Relaxed structures from a DFT study of these cases:
- the reaction Al* + F* + Hdmae(g) → Al(dmae)* + HF(g) (dmae = 2-dimethylaminoethoxide) at the added Al atom (originally bonded to 5 F) on α-AlF3(01-12) with one added AlF3 unit
- the reaction Al(dmae)* + 2 F* → AlF2(dmae)(g) (dmae = 2-dimethylaminoethoxide) at the added Al atom (originally bonded to 5 F) on α-AlF3(01-12) with one added AlF3 unit
- the reaction Al* + 3 F* → AlF3(g) at the added Al atom (originally bonded to 5 F) on α-AlF3(01-12) with one added AlF3 unit
- the reaction Al* + 3 F* + Hdmae(g) → AlF2(dmae)(g) + HF(g) (dmae = 2-dimethylaminoethoxide) at the added Al atom (originally bonded to 5 F) on α-AlF3(01-12) with one added AlF3 unit
- the etch reaction AlF3(s) + Hdmae(g) → AlF2(dmae)(g) + HF(g) (dmae = 2-dimethylaminoethoxide) of bulk AlF3 (R-3c)
- the added Al atom (originally bonded to 5 F) carrying 1 dmae (the surface has 1 F fewer; dmae = 2-dimethylaminoethoxide) on α-AlF3(01-12) with one added AlF3 unit

They can include metastable forms and reference structures, such as a clean host or a free molecule. Learned potentials proposed many of the starting structures, and made any amorphous part.

A slab (Al49C4F146H10NO), relaxed in r2SCAN+rVV10 with the first 56 atoms held:
211
Lattice="13.872 0 0 0.5614 13.8607 0 0 0 32.5" pbc="T T F"
F 6.68 0.451 6
F 13.616 0.451 6.001
F 3.353 3.916 6
F 10.285 3.914 6.001
F 6.958 7.379 6.001
F 13.898 7.383 6
F 3.633 10.847 6
F 10.57 10.849 6.001
F 1.965 0.369 7.363
F 8.901 0.369 7.363
F 3.991 1.794 7.396
F 10.927 1.794 7.397
F 5.574 3.834 7.363
F 12.509 3.834 7.362
F 0.663 5.26 7.395
F 7.6 5.259 7.396
F 2.246 7.3 7.363
F 9.181 7.299 7.362
F 4.272 8.725 7.396
F 11.207 8.725 7.395
F 5.854 10.765 7.363
F 12.791 10.765 7.363
F 0.944 12.19 7.396
F 7.88 12.19 7.396
Al 0.153 0.141 7.579
Al 7.089 0.141 7.579
Al 3.762 3.606 7.579
Al 10.697 3.606 7.58
Al 0.434 7.072 7.579
Al 7.37 7.071 7.579
Al 4.042 10.536 7.579
Al 10.978 10.537 7.579
Al 3.605 0.18 7.966
Al 10.541 0.18 7.967
Al 0.277 3.646 7.966
Al 7.214 3.645 7.967
Al 3.886 7.111 7.966
Al 10.822 7.111 7.965
Al 0.559 10.576 7.966
Al 7.494 10.576 7.966
F 6.93 1.913 8.076
F 13.866 1.913 8.076
F 2.002 3.298 8.083
F 8.938 3.297 8.086
F 3.603 5.378 8.076
F 10.539 5.378 8.075
F 5.611 6.763 8.085
F 12.546 6.763 8.082
F 7.211 8.843 8.075
F 14.147 8.843 8.077
F 2.283 10.227 8.084
F 9.219 10.228 8.083
F 3.883 12.308 8.076
F 10.819 12.308 8.077
F 5.891 13.693 8.084
F 12.827 13.693 8.084
F 4.097 3.344 9.447
F 11.04 3.349 9.422
F 0.809 6.839 9.408
F 7.751 6.805 9.413
F 4.422 10.249 9.413
F 11.351 10.277 9.435
F 1.074 13.779 9.458
F 8.01 13.767 9.485
F 3.328 0.626 9.606
F 10.273 0.595 9.63
F 6.935 4.046 9.621
F 13.863 4.025 9.606
F 3.548 7.536 9.606
F 10.5 7.537 9.613
F 7.186 10.994 9.62
F 14.114 10.953 9.624
F 5.718 7.524 10.838
F 4.575 12.386 10.823
F 9.071 4.09 10.944
F 4.257 5.47 10.854
F 11.194 5.487 10.904
F 12.652 7.582 10.889
F 7.88 8.948 10.892
F 2.405 10.964 10.878
F 9.347 11.001 10.899
F 11.53 12.408 10.92
F 5.495 0.611 10.978
F 12.409 0.611 10.978
F 7.641 2.002 10.999
F 2.107 4.056 11.03
F 0.946 8.931 10.96
F 0.679 2.021 11.068
Al 10.802 3.736 11.15
Al 0.531 7.209 11.129
Al 7.466 7.206 11.119
Al 4.162 10.656 11.123
Al 0.29 0.251 11.218
Al 3.89 3.728 11.191
Al 11.098 10.679 11.156
Al 3.765 0.259 11.309
Al 7.238 0.266 11.281
Al 0.363 3.771 11.338
Al 4.004 7.19 11.328
Al 10.938 7.223 11.346
Al 10.691 0.28 11.384
Al 7.349 3.741 11.361
F 13.941 5.538 11.45
Al 0.691 10.661 11.374
Al 7.63 10.677 11.36
F 12.499 3.369 11.509
F 3.494 2.014 11.63
F 10.397 2.043 11.634
F 5.619 3.383 11.573
F 7.073 5.512 11.589
F 2.246 6.859 11.593
F 9.183 6.891 11.607
F 3.767 8.956 11.603
F 10.68 8.984 11.623
F 5.875 10.333 11.617
F 12.807 10.329 11.638
F 7.368 12.416 11.647
F 14.31 12.397 11.588
F 2.586 13.763 11.562
F 9.527 13.759 11.614
F 7.122 7.662 12.844
F 3.761 4.213 12.905
F 10.676 4.181 12.946
F 14.094 7.496 12.926
F 3.836 11.117 12.858
F 10.791 11.146 12.909
F 0.057 0.504 12.971
F 4.396 6.921 13.041
F 4.719 13.731 12.99
F 11.008 0.031 13.137
F 7.091 0.588 13.084
F 7.738 3.548 13.079
F 0.378 3.887 13.104
F 11.319 6.952 13.066
F 1.067 10.41 13.112
F 8.027 10.436 13.098
F 2.201 0.687 14.27
F 4.326 2.063 14.271
F 7.885 5.624 14.386
F 2.338 7.497 14.353
F 9.284 7.603 14.367
F 4.536 9.029 14.373
F 11.462 9.081 14.405
F 5.983 11.026 14.407
F 11.209 2.157 14.489
F 2.208 3.392 14.476
F 5.691 4.162 14.503
Al 7.537 7.33 14.481
Al 4.246 10.761 14.496
F 12.942 11.02 14.497
Al 3.96 3.798 14.647
Al 10.9 3.881 14.636
Al 0.612 7.31 14.6
Al 11.186 10.813 14.557
F 1.334 12.492 14.573
Al 3.902 0.341 14.718
Al 0.467 0.381 14.728
F 13.891 2.11 14.708
F 8.171 12.499 14.737
F 9.095 0.653 14.761
Al 7.333 0.416 14.949
Al 0.525 3.78 14.9
Al 7.444 3.917 14.879
Al 4.112 7.27 14.864
Al 11.024 7.357 14.884
Al 7.742 10.743 14.934
Al 10.894 0.377 14.979
F 7.071 2.173 15.018
F 0.869 5.572 15.001
Al 0.847 10.774 14.969
F 6.167 13.857 15.01
F 9.26 3.552 15.131
F 12.615 4.129 15.126
F 3.709 5.511 15.076
F 10.685 5.569 15.099
F 5.918 6.963 15.072
F 12.818 7.031 15.102
F 7.398 8.95 15.065
F 2.648 10.406 15.125
F 4.089 12.424 15.094
F 13.216 13.852 15.087
F 0.515 8.955 15.16
F 9.557 10.454 15.154
F 11.065 12.438 15.206
F 1.097 0.809 16.41
F 3.617 3.303 16.377
F 3.803 7.723 16.439
O 3.638 0.786 16.464
F 7.234 4.361 16.486
F 10.729 7.761 16.475
F 7.301 10.86 16.547
F 10.867 0.762 16.614
F 1.067 3.351 16.572
F 0.565 11.095 16.578
Al 2.36 2.048 16.953
N 7.19 0.609 17.084
H 5.703 2.112 17.066
H 7.925 2.609 17.225
H 5.378 13.12 17.216
H 9.179 1.33 17.264
C 4.593 0.3 17.453
C 5.86 1.156 17.563
C 8.182 1.618 17.576
H 7.343 12.451 17.629
H 9.048 12.879 17.554
C 8.058 13.232 17.842
H 4.072 0.321 18.408
H 6.014 1.383 18.623
F 2.409 2.073 18.593
H 8.147 1.627 18.668
H 8.067 13.458 18.912

A slab (Al49C4F146H10NO), relaxed in r2SCAN+rVV10 with the first 56 atoms held:
211
Lattice="13.872 0 0 0.5614 13.8607 0 0 0 32.5" pbc="T T F"
F 6.68 0.451 6
F 13.616 0.451 6.001
F 3.353 3.916 6
F 10.285 3.914 6.001
F 6.958 7.379 6.001
F 13.898 7.383 6
F 3.633 10.847 6
F 10.57 10.849 6.001
F 1.965 0.369 7.363
F 8.901 0.369 7.363
F 3.991 1.794 7.396
F 10.927 1.794 7.397
F 5.574 3.834 7.363
F 12.509 3.834 7.362
F 0.663 5.26 7.395
F 7.6 5.259 7.396
F 2.246 7.3 7.363
F 9.181 7.299 7.362
F 4.272 8.725 7.396
F 11.207 8.725 7.395
F 5.854 10.765 7.363
F 12.791 10.765 7.363
F 0.944 12.19 7.396
F 7.88 12.19 7.396
Al 0.153 0.141 7.579
Al 7.089 0.141 7.579
Al 3.762 3.606 7.579
Al 10.697 3.606 7.58
Al 0.434 7.072 7.579
Al 7.37 7.071 7.579
Al 4.042 10.536 7.579
Al 10.978 10.537 7.579
Al 3.605 0.18 7.966
Al 10.541 0.18 7.967
Al 0.277 3.646 7.966
Al 7.214 3.645 7.967
Al 3.886 7.111 7.966
Al 10.822 7.111 7.965
Al 0.559 10.576 7.966
Al 7.494 10.576 7.966
F 6.93 1.913 8.076
F 13.866 1.913 8.076
F 2.002 3.298 8.083
F 8.938 3.297 8.086
F 3.603 5.378 8.076
F 10.539 5.378 8.075
F 5.611 6.763 8.085
F 12.546 6.763 8.082
F 7.211 8.843 8.075
F 14.147 8.843 8.077
F 2.283 10.227 8.084
F 9.219 10.228 8.083
F 3.883 12.308 8.076
F 10.819 12.308 8.077
F 5.891 13.693 8.084
F 12.827 13.693 8.084
F 11.076 3.343 9.42
F 0.805 6.803 9.424
F 7.756 6.809 9.425
F 4.396 10.26 9.43
F 11.328 10.274 9.417
F 1.075 13.749 9.448
F 8.041 13.723 9.416
F 4.109 3.362 9.48
F 3.261 0.615 9.595
F 10.232 0.607 9.617
F 6.91 4.066 9.617
F 13.867 4.062 9.624
F 3.581 7.503 9.624
F 10.513 7.542 9.616
F 7.219 11.005 9.616
F 14.139 11.03 9.597
F 5.459 0.583 10.823
F 4.551 12.385 10.835
F 12.389 0.605 10.92
F 0.665 2.009 10.927
F 7.619 2.004 10.876
F 9.069 4.07 10.87
F 11.214 5.493 10.88
F 5.748 7.52 10.878
F 12.674 7.543 10.898
F 0.95 8.944 10.851
F 7.928 8.945 10.896
F 9.357 11.02 10.942
F 11.484 12.418 10.888
F 2.137 4.061 10.982
F 4.281 5.463 10.959
F 2.411 10.976 11.002
Al 7.204 0.275 11.125
Al 10.814 3.751 11.136
Al 0.557 7.205 11.143
Al 7.494 7.202 11.143
Al 11.095 10.676 11.136
Al 0.269 0.276 11.194
Al 4.189 10.644 11.166
Al 3.739 0.259 11.279
Al 3.889 3.726 11.272
Al 0.67 10.67 11.301
Al 10.672 0.293 11.353
Al 0.415 3.746 11.371
Al 7.358 3.737 11.357
Al 4.033 7.188 11.367
Al 10.959 7.218 11.351
Al 7.643 10.673 11.357
F 12.793 10.32 11.509
F 3.5 1.995 11.629
F 10.417 2.053 11.617
F 5.629 3.38 11.616
F 12.522 3.428 11.596
F 7.113 5.505 11.621
F 14.021 5.521 11.618
F 2.267 6.89 11.624
F 9.212 6.883 11.623
F 3.779 8.948 11.611
F 10.691 8.982 11.624
F 5.921 10.294 11.557
F 7.371 12.437 11.617
F 14.293 12.421 11.606
F 2.559 13.78 11.604
F 9.479 13.813 11.615
F 6.876 0.728 12.872
F 13.856 0.692 12.946
F 10.514 4.228 12.874
F 7.188 7.689 12.88
F 14.131 7.699 12.893
F 4.077 11.059 12.9
F 10.932 11.139 12.918
F 3.671 4.111 13.022
F 0.788 10.319 13.038
F 4.767 13.787 12.965
F 11.04 0.022 13.076
F 7.787 3.443 13.063
F 0.729 3.487 13.085
F 4.436 6.954 13.082
F 11.345 6.954 13.081
F 8.015 10.448 13.103
F 1.122 12.462 14.241
F 2.14 0.786 14.262
F 4.3 2.058 14.34
F 9.033 0.673 14.417
F 11.206 2.162 14.428
F 5.794 4.147 14.358
F 0.931 5.628 14.432
F 7.935 5.626 14.359
F 2.408 7.601 14.438
F 4.719 9.012 14.428
F 11.522 9.099 14.389
Al 7.286 0.445 14.522
Al 10.909 3.906 14.523
F 12.639 4.147 14.453
Al 7.599 7.342 14.521
Al 0.678 7.35 14.533
F 9.343 7.618 14.458
F 6.023 11.158 14.492
F 8.167 12.569 14.524
F 2.594 10.239 14.605
Al 4.317 10.702 14.647
Al 11.215 10.817 14.588
Al 0.401 0.402 14.658
Al 3.864 0.419 14.655
F 3.64 12.508 14.737
Al 0.902 10.739 14.778
Al 10.807 0.429 14.897
Al 4.064 3.832 14.857
Al 0.553 3.863 14.919
Al 7.476 3.891 14.901
Al 4.195 7.306 14.917
Al 11.109 7.345 14.907
Al 7.768 10.806 14.937
F 12.977 11.008 14.939
F 2.29 3.525 15.033
F 5.613 0.046 15.057
F 12.58 0.06 15.094
F 0.174 2.084 15.138
F 9.294 3.551 15.086
F 3.818 5.594 15.122
F 10.77 5.561 15.147
F 12.911 7.058 15.103
F 7.445 9.008 15.128
F 9.579 10.482 15.125
F 11.035 12.476 15.119
F 7.142 2.061 15.163
F 6.007 6.981 15.151
F 0.548 9.005 15.249
F 1.634 13.738 16.304
F 3.511 0.14 16.413
F 4.415 3.397 16.439
F 1.472 11.337 16.402
F 10.515 0.794 16.501
F 0.25 4.291 16.509
F 7.325 4.358 16.49
F 3.896 7.84 16.487
F 10.868 7.82 16.492
O 4.145 11.12 16.455
F 7.508 11.151 16.562
Al 2.939 12.521 16.574
H 5.635 10.286 17.627
C 4.593 10.594 17.712
H 3.985 9.728 17.978
H 5.245 12.495 18.447
N 3.146 12.427 18.535
H 3.393 0.518 18.738
C 4.484 11.751 18.688
H 2.059 10.614 18.752
H 1.652 0.392 19.04
H 1.125 12.091 19.042
C 2.089 11.61 19.188
C 3.176 13.766 19.185
H 4.614 11.431 19.725
H 2.302 11.538 20.256
H 3.366 13.646 20.254

A slab (Al49C4F146H10NO), relaxed in r2SCAN+rVV10 with the first 56 atoms held:
211
Lattice="13.872 0 0 0.5614 13.8607 0 0 0 32.5" pbc="T T F"
F 6.68 0.451 6
F 13.616 0.451 6.001
F 3.353 3.916 6
F 10.285 3.914 6.001
F 6.958 7.379 6.001
F 13.898 7.383 6
F 3.633 10.847 6
F 10.57 10.849 6.001
F 1.965 0.369 7.363
F 8.901 0.369 7.363
F 3.991 1.794 7.396
F 10.927 1.794 7.397
F 5.574 3.834 7.363
F 12.509 3.834 7.362
F 0.663 5.26 7.395
F 7.6 5.259 7.396
F 2.246 7.3 7.363
F 9.181 7.299 7.362
F 4.272 8.725 7.396
F 11.207 8.725 7.395
F 5.854 10.765 7.363
F 12.791 10.765 7.363
F 0.944 12.19 7.396
F 7.88 12.19 7.396
Al 0.153 0.141 7.579
Al 7.089 0.141 7.579
Al 3.762 3.606 7.579
Al 10.697 3.606 7.58
Al 0.434 7.072 7.579
Al 7.37 7.071 7.579
Al 4.042 10.536 7.579
Al 10.978 10.537 7.579
Al 3.605 0.18 7.966
Al 10.541 0.18 7.967
Al 0.277 3.646 7.966
Al 7.214 3.645 7.967
Al 3.886 7.111 7.966
Al 10.822 7.111 7.965
Al 0.559 10.576 7.966
Al 7.494 10.576 7.966
F 6.93 1.913 8.076
F 13.866 1.913 8.076
F 2.002 3.298 8.083
F 8.938 3.297 8.086
F 3.603 5.378 8.076
F 10.539 5.378 8.075
F 5.611 6.763 8.085
F 12.546 6.763 8.082
F 7.211 8.843 8.075
F 14.147 8.843 8.077
F 2.283 10.227 8.084
F 9.219 10.228 8.083
F 3.883 12.308 8.076
F 10.819 12.308 8.077
F 5.891 13.693 8.084
F 12.827 13.693 8.084
F 11.043 3.353 9.428
F 0.811 6.844 9.405
F 7.743 6.805 9.426
F 4.419 10.25 9.415
F 11.348 10.275 9.43
F 8.043 13.736 9.424
F 4.088 3.355 9.475
F 1.083 13.782 9.455
F 3.294 0.622 9.603
F 10.248 0.605 9.622
F 13.887 4.007 9.615
F 6.95 4.064 9.625
F 3.561 7.52 9.613
F 10.495 7.54 9.61
F 14.113 10.949 9.623
F 7.182 10.995 9.619
F 5.477 0.593 10.845
F 4.566 12.386 10.821
F 12.407 0.614 10.93
F 7.651 2.012 10.911
F 4.264 5.459 10.91
F 11.198 5.495 10.889
F 5.721 7.516 10.863
F 12.65 7.591 10.883
F 7.867 8.944 10.9
F 2.401 10.965 10.882
F 9.338 11.002 10.896
F 11.499 12.415 10.891
F 9.075 4.088 10.984
F 0.943 8.933 10.965
Al 7.222 0.276 11.143
F 0.687 2.02 11.098
F 2.128 4.056 11.087
Al 0.528 7.211 11.129
Al 7.466 7.201 11.142
Al 4.154 10.656 11.127
Al 11.092 10.681 11.149
Al 0.285 0.251 11.214
Al 10.818 3.745 11.156
Al 3.761 0.254 11.304
Al 3.904 3.72 11.251
Al 4.004 7.187 11.343
Al 10.938 7.229 11.343
Al 10.69 0.287 11.364
Al 7.356 3.738 11.38
Al 0.38 3.776 11.356
F 13.935 5.54 11.431
Al 0.687 10.661 11.377
Al 7.624 10.675 11.359
F 12.516 3.38 11.533
F 10.41 2.049 11.63
F 5.637 3.354 11.572
F 7.083 5.502 11.626
F 2.243 6.862 11.593
F 9.184 6.891 11.611
F 3.766 8.958 11.603
F 10.674 8.988 11.617
F 5.87 10.35 11.617
F 12.8 10.337 11.632
F 7.38 12.44 11.622
F 14.302 12.396 11.57
F 2.585 13.76 11.581
F 9.495 13.805 11.619
F 3.511 1.997 11.65
F 6.893 0.738 12.891
F 10.686 4.217 12.932
F 14.081 7.485 12.923
F 7.133 7.656 12.883
F 3.842 11.145 12.86
F 10.794 11.155 12.893
F 13.875 0.476 12.961
F 3.835 4.151 12.998
F 4.405 6.92 13.048
F 4.797 13.746 12.989
F 11.068 0.008 13.083
F 7.681 3.49 13.131
F 0.442 3.941 13.116
F 11.314 6.964 13.063
F 1.061 10.418 13.113
F 8.002 10.401 13.088
F 2.192 0.628 14.216
F 4.334 2.035 14.332
F 2.328 7.481 14.311
F 4.522 9.048 14.302
F 9.056 0.632 14.403
F 11.245 2.168 14.378
F 9.271 7.594 14.373
F 11.444 9.094 14.408
F 5.986 11.008 14.446
F 8.138 12.534 14.429
Al 7.318 0.41 14.535
F 7.833 5.611 14.495
Al 7.53 7.346 14.535
Al 4.245 10.771 14.499
Al 11.188 10.836 14.546
F 12.937 11.026 14.504
F 13.914 2.131 14.635
F 2.228 3.385 14.583
Al 10.928 3.883 14.614
Al 0.609 7.308 14.598
F 1.27 12.498 14.589
Al 3.908 0.338 14.725
Al 0.435 0.391 14.71
F 5.739 4.062 14.724
Al 3.976 3.784 14.811
Al 10.843 0.418 14.907
Al 0.529 3.796 14.915
Al 4.094 7.299 14.857
Al 11.018 7.361 14.885
Al 7.756 10.785 14.929
Al 7.507 3.844 14.989
F 0.873 5.585 15.037
Al 0.838 10.774 14.983
F 5.671 0.068 15.13
F 12.603 0.076 15.147
F 9.303 3.507 15.081
F 12.622 4.138 15.111
F 3.755 5.543 15.095
F 10.684 5.566 15.09
F 5.901 7.027 15.119
F 12.812 7.039 15.098
F 2.648 10.443 15.126
F 9.556 10.499 15.115
F 4.128 12.448 15.095
F 7.198 2.028 15.204
F 0.526 8.953 15.153
F 7.428 8.987 15.159
F 11.052 12.478 15.155
F 1.039 0.812 16.368
F 3.462 0.776 16.384
F 3.737 7.895 16.374
F 10.504 0.903 16.466
F 10.718 7.761 16.474
F 7.464 11.212 16.51
F 0.947 3.35 16.602
O 3.611 3.275 16.555
F 7.455 4.235 16.615
F 0.552 11.065 16.594
Al 2.259 2.064 16.971
H 5.526 3.739 17.233
C 4.591 3.376 17.651
H 6.135 5.712 17.869
H 4.758 2.37 18.044
H 5.375 7.299 18.082
N 4.085 5.682 18.342
C 5.408 6.276 18.455
F 2.198 1.868 18.597
C 4.093 4.29 18.747
H 3.109 7.479 18.737
H 3.082 3.99 19.026
H 2.124 6.028 18.988
C 3.121 6.455 19.108
H 5.76 6.297 19.502
H 4.724 4.114 19.639
H 3.357 6.476 20.187

A slab (Al49C4F146H10NO), relaxed in r2SCAN+rVV10 with the first 56 atoms held:
211
Lattice="13.872 0 0 0.5614 13.8607 0 0 0 32.5" pbc="T T F"
F 6.68 0.451 6
F 13.616 0.451 6.001
F 3.353 3.916 6
F 10.285 3.914 6.001
F 6.958 7.379 6.001
F 13.898 7.383 6
F 3.633 10.847 6
F 10.57 10.849 6.001
F 1.965 0.369 7.363
F 8.901 0.369 7.363
F 3.991 1.794 7.396
F 10.927 1.794 7.397
F 5.574 3.834 7.363
F 12.509 3.834 7.362
F 0.663 5.26 7.395
F 7.6 5.259 7.396
F 2.246 7.3 7.363
F 9.181 7.299 7.362
F 4.272 8.725 7.396
F 11.207 8.725 7.395
F 5.854 10.765 7.363
F 12.791 10.765 7.363
F 0.944 12.19 7.396
F 7.88 12.19 7.396
Al 0.153 0.141 7.579
Al 7.089 0.141 7.579
Al 3.762 3.606 7.579
Al 10.697 3.606 7.58
Al 0.434 7.072 7.579
Al 7.37 7.071 7.579
Al 4.042 10.536 7.579
Al 10.978 10.537 7.579
Al 3.605 0.18 7.966
Al 10.541 0.18 7.967
Al 0.277 3.646 7.966
Al 7.214 3.645 7.967
Al 3.886 7.111 7.966
Al 10.822 7.111 7.965
Al 0.559 10.576 7.966
Al 7.494 10.576 7.966
F 6.93 1.913 8.076
F 13.866 1.913 8.076
F 2.002 3.298 8.083
F 8.938 3.297 8.086
F 3.603 5.378 8.076
F 10.539 5.378 8.075
F 5.611 6.763 8.085
F 12.546 6.763 8.082
F 7.211 8.843 8.075
F 14.147 8.843 8.077
F 2.283 10.227 8.084
F 9.219 10.228 8.083
F 3.883 12.308 8.076
F 10.819 12.308 8.077
F 5.891 13.693 8.084
F 12.827 13.693 8.084
F 11.035 3.354 9.427
F 0.812 6.845 9.406
F 7.743 6.804 9.426
F 4.419 10.249 9.416
F 11.348 10.274 9.431
F 8.045 13.733 9.422
F 4.088 3.352 9.464
F 1.079 13.784 9.462
F 3.295 0.621 9.602
F 10.25 0.601 9.625
F 13.895 4.009 9.616
F 6.956 4.067 9.624
F 3.56 7.527 9.613
F 10.496 7.538 9.612
F 14.115 10.948 9.624
F 7.182 10.993 9.619
F 5.48 0.589 10.839
F 4.568 12.382 10.825
F 12.406 0.612 10.94
F 7.657 2.009 10.909
F 4.265 5.464 10.891
F 11.197 5.493 10.897
F 5.722 7.516 10.865
F 12.651 7.59 10.886
F 7.867 8.942 10.902
F 2.402 10.965 10.887
F 9.337 10.999 10.897
F 11.499 12.412 10.896
F 9.074 4.09 10.99
F 0.945 8.933 10.964
Al 7.224 0.274 11.139
F 0.689 2.019 11.102
F 2.127 4.054 11.096
Al 0.53 7.212 11.13
Al 7.467 7.198 11.142
Al 4.154 10.655 11.128
Al 11.092 10.679 11.149
Al 0.285 0.252 11.229
Al 3.907 3.72 11.228
Al 10.815 3.741 11.158
Al 3.762 0.253 11.303
Al 4.005 7.188 11.341
Al 10.94 7.227 11.345
Al 10.692 0.285 11.37
Al 7.358 3.735 11.381
Al 0.375 3.773 11.363
F 13.94 5.542 11.432
Al 0.687 10.661 11.379
Al 7.624 10.673 11.359
F 12.509 3.37 11.509
F 3.518 1.998 11.645
F 10.403 2.045 11.633
F 5.641 3.345 11.552
F 7.081 5.5 11.629
F 2.247 6.863 11.597
F 9.184 6.89 11.612
F 3.768 8.959 11.608
F 10.673 8.987 11.618
F 5.87 10.348 11.619
F 12.8 10.334 11.634
F 7.381 12.437 11.622
F 14.302 12.395 11.576
F 2.589 13.756 11.579
F 9.494 13.8 11.62
F 6.89 0.739 12.885
F 10.691 4.203 12.939
F 14.09 7.495 12.925
F 7.132 7.65 12.885
F 3.842 11.128 12.87
F 10.787 11.149 12.896
F 13.882 0.476 12.975
F 3.868 4.174 12.959
F 4.811 13.736 12.983
F 11.066 0.003 13.09
F 7.682 3.49 13.135
F 0.379 3.932 13.119
F 4.401 6.945 13.054
F 11.318 6.969 13.066
F 1.06 10.413 13.116
F 8 10.395 13.089
F 2.205 0.613 14.178
F 4.336 2.035 14.309
F 9.055 0.62 14.405
F 11.231 2.161 14.397
F 2.335 7.516 14.354
F 9.27 7.593 14.365
F 4.51 9.044 14.407
F 11.436 9.094 14.428
F 5.98 11.002 14.438
F 8.127 12.527 14.427
Al 7.318 0.404 14.524
F 2.225 3.39 14.469
F 7.837 5.604 14.528
Al 7.534 7.341 14.534
Al 4.237 10.78 14.513
Al 11.182 10.835 14.548
F 12.93 11.026 14.504
Al 10.934 3.879 14.625
Al 0.606 7.314 14.601
F 1.27 12.495 14.583
Al 3.894 0.347 14.709
Al 0.458 0.4 14.742
F 13.908 2.124 14.66
Al 3.946 3.77 14.741
F 5.726 4.05 14.699
Al 10.853 0.411 14.917
Al 0.549 3.78 14.925
Al 4.095 7.285 14.872
Al 11.016 7.355 14.888
Al 7.748 10.781 14.926
Al 7.493 3.837 14.996
F 0.877 5.595 15
Al 0.829 10.785 14.984
F 5.667 0.074 15.129
F 9.297 3.522 15.107
F 12.621 4.133 15.127
F 3.747 5.528 15.058
F 10.683 5.567 15.086
F 5.907 7.012 15.115
F 12.809 7.047 15.108
F 2.642 10.451 15.143
F 9.546 10.501 15.123
F 4.133 12.454 15.111
F 12.607 0.07 15.158
F 7.198 2.017 15.204
F 0.513 8.962 15.158
F 7.426 8.983 15.163
F 11.048 12.472 15.163
F 1.111 0.773 16.354
F 3.486 0.81 16.369
F 10.485 0.878 16.477
O 3.584 3.359 16.511
F 3.779 7.697 16.462
F 10.692 7.741 16.478
F 7.44 11.218 16.508
F 1.018 3.412 16.568
F 7.377 4.189 16.631
F 0.552 11.075 16.598
H 5.238 4.516 17.062
Al 2.354 2.043 17.239
H 5.634 2.143 17.541
C 4.458 3.913 17.521
H 4.816 0.103 18.144
H 3.868 4.558 18.177
C 5.059 2.741 18.251
F 1.345 1.923 18.563
N 3.935 1.924 18.763
C 4.375 0.539 19.036
H 5.731 3.054 19.056
H 4.074 13.807 19.339
H 5.117 0.527 19.84
H 3.086 3.507 19.899
C 3.468 2.5 20.048
H 2.659 1.892 20.438
H 4.3 2.527 20.758
